Simulation summary

At the r2SCAN on r2SCAN+rVV10 geometries level, a surface Pt atom (bonded to H and 9 Pt; 1.1 Å below the adsorbate-free surface's top heavy atom) beside reacted pyridine (split into C5H4N (on O and Pt) and H (on Pt)) on Pt(111) with one fcc-bound O atom per four top-layer Pt atoms (2×2 periodicity) (coverage 0.94 per nm²) (remark: other products may be lower) shows a Bader charge of Pt (ground state) of -0.01 e and a Bader charge of Pt (with the core hole, counting its charge) of 0.00 e.